Computed values

At the LDA on r2SCAN+rVV10 geometries level, a nonpolar o-phase (Pbcn) ZrO2 (100) film with 6 layers of metal ions and vacuum on both sides (indexed on a 5.0 × 5.6 × 5.2 Å cell, with 1 × (O replaced by 2 F) on each face per 29 Å² cell) (remark: not checked against measurements) shows an energy of the parent bulk crystal relative to the bulk monoclinic (P21/c) phase of 198.1 meV per cation.
At the PBEsol on r2SCAN+rVV10 geometries level, a free-standing Hf0.5Zr0.5O2 slab (parent phase: tetragonal P42/nmc, orientation: (100), cation layers: 8) (indexed on a 3.6 × 3.6 × 5.2 Å cell, Hf and Zr in alternate planes, with 1 × (O added as a peroxide) on each face per 37 Å² cell) (remark: not checked against measurements) shows an energy of the parent bulk crystal relative to the bulk monoclinic (P21/c) phase of 106.7 meV per cation.